Calculated properties

r2SCAN+D4 gives GeSiTe in Cmcm a G of 21 GPa and a tensile modulus of 53 GPa. DFT (r2SCAN) predicts that PtCa3O6 in R-3 has a G of 40 GPa and a tensile modulus of 108 GPa.